DFT results

Rh3Pt2 (R-3m) was studied in TM, where its density of states N(E) averaged over approximately E$_F$ ± 0.2 eV equals 1.479 states/eV per atom.
GePb$_5$C$_2$ (No. 6) was studied in DFT-PBEsol, where its ρ$_{calc}$ equals 8.816 g cm⁻³, its average distance from each atom to its closest neighbor equals 2.325 Å, its lattice parameter a equals 8.003 Å, its length of lattice vector b equals 3.406 Å, its cell parameter along the c axis equals 8.540 Å and its β (conventional cell) equals 113.6 deg.
ordered Mg$_{0.2}$Zn$_{0.8}$S$_{0.8}$Se$_{0.2}$ (No. 44) was studied in DFT (LDA), where its computed minimum direct band gap equals 1.816 eV.
ScMnTiSi2 (C2/m) was studied in PET-OMat-S (machine-learned potential), where its E$_f$ equals -0.6 eV atom⁻¹.